## fergusonite TaLuO4 (C2/c, No. 15)
GGA-PBE results
d_min(Lu–first shell): 2.249 Å
d_max from Lu to its first coordination shell: 2.427 Å